- MnAu2 (space group Pnma, #62), Mn-site Zn (Zn_Mn), 1/8 substitution: HSE06 (remark: doubtful: it includes the strain energy of another functional's geometry) substitutional energy 0.2 eV
- Au5Cu4Ge(110) surface (space group P4/mmm, #123), 8.8-Å-thick slab: BEEF-vdW (remark: doubtful: it includes the strain energy of another functional's geometry) surface formation energy 0.8 J m-2
- Ni3Ge (space group P63/mmc), neutral Ge-on-Ni antisite, 24-atom cell: HSEsol D(E) averaged from about 0.4 eV below to about 0.4 eV above EF 0.370 states/eV per atom
- CdAs4 (space group P2_1/c, #14): rMS-RPBEl D(E) averaged from about 0.4 eV below to about 0.4 eV above EF 0.079 states/eV per atom